DFT results

Task: estimate the rVV10 result for a sheet of Tl2ReBr6 (space group C2/m) (1 layer) (remark: not the ground state).
Answer: hole effective mass m$_{h}$* harmonically averaged over directions 1.910 m0 and largest on-site spin moment 2.081 μ_B

Task: estimate the DFT (PBEsol) result for Ca$_{4}$AlGa$_{3}$As$_{4}$O$_{4}$ (space group Cm).
Answer: hole effective mass m$_{h}$* harmonically averaged over directions 0.226 m0 and E$_{mix}$ (ref. CaAlAsO and CaGaAsO, both P63mc) 0.913 meV/atom

Q: What does r²SCAN+rVV10 give for NaTl$_{2}$AlF$_{6}$ (space group Fm$\bar{3}$m)?
A: The hole effective mass m$_{h}$* harmonically averaged over directions is 1.090 m0.

Q: What does TASK give for LaYO2Te (space group I4mm)?
A: The hole effective mass m$_{h}$* harmonically averaged over directions is 0.508 m0.

Q: What does HSE06 hybrid DFT give for MgCdTe$_{2}$ (space group I$\bar{4}$2d)?
A: The hole effective mass m$_{h}$* harmonically averaged over directions is 0.336 m0, the arithmetic mean of the Voigt and Reuss shear moduli is 14.04 GPa, the VRH Young's modulus is 37.53 GPa, the C11 is 49.54 GPa, the C12 is 32.33 GPa and the C13 is 32.45 GPa.

Task: estimate the r2SCAN meta-GGA result for Sr2ZnAsBi (space group Cmc21).
Answer: hole effective mass m$_{h}$* harmonically averaged over directions 0.149 m0

Task: estimate the PBEsol+D3(BJ) result for AuI (space group C2/m) (remark: doubtful).
Answer: hole effective mass m$_{h}$* harmonically averaged over directions 0.245 m0

Task: estimate the r²SCAN+D3(BJ)-ATM result for In$_{2}$S$_{3}$ (space group Pbam).
Answer: hole effective mass m$_{h}$* harmonically averaged over directions 0.820 m0

Task: estimate the AM05 result for Ge$_{3}$C$_{5}$ (space group Cm).
Answer: hole effective mass m$_{h}$* harmonically averaged over directions 0.470 m0

Task: estimate the EV93 result for Hf$_{2}$Ni$_{2}$AlSb (space group I$\bar{4}$2d).
Answer: hole effective mass m$_{h}$* harmonically averaged over directions 0.896 m0

Q: What does vdW-DF-C09 give for Zn$_{4}$SSe$_{2}$Te (space group Amm2)?
A: The hole effective mass m$_{h}$* harmonically averaged over directions is 0.241 m0.

Q: What does vdW-DF2 give for Pb$_{5}$SSe$_{2}$Te$_{2}$ (space group Immm) (remark: doubtful)?
A: The hole effective mass m$_{h}$* harmonically averaged over directions is 0.128 m0.